We ran rVV10+SOC on the (001) surface of potassium thallium chloride K2TlCl3 (space group #71) (6.7 Å thick film) and found that its calculated smallest valence-to-conduction band gap at the same k-point is 3.238 eV.

We ran HSE12 on I1 Si2 Te2 (space group #2) (remark: doubtful: the cells may differ in a second way, such as a distortion that only some of them made, so their differences needn't come from the stated change) and found that its calculated smallest valence-to-conduction band gap at the same k-point is 2.748 eV.

We ran HSEsol on the (100) surface of LiAgMoO4 (space group I-4) (5.0 Å film) and found that its calculated smallest valence-to-conduction band gap at the same k-point is 4.648 eV.

When rhombohedral sodium azide is calculated with GGA-PBEsol, the calculated smallest valence-to-conduction band gap at the same k-point is 4.447 eV.

When a two-dimensional crystal of Ge2 Pt1 S2 Te2 (space group #12) (thickness 1 layer) is calculated with r²SCAN+D3(BJ), the calculated smallest valence-to-conduction band gap at the same k-point is 1.318 eV.

We ran HSE on the (100) surface of CaTi2WO8 (space group C2/m) (10.5 Å film) and found that its calculated smallest valence-to-conduction band gap at the same k-point is 3.370 eV.

When the (110) surface of intermetallic SrAgBi (space group #216) (12.5 Å thick film) is calculated with r²SCAN+D3(BJ), the calculated smallest valence-to-conduction band gap at the same k-point is 0.287 eV.

When the (101) surface of BaMgBiH (space group P4/nmm) (8.4 Å film) is calculated with HSEsol, the calculated smallest valence-to-conduction band gap at the same k-point is 1.722 eV.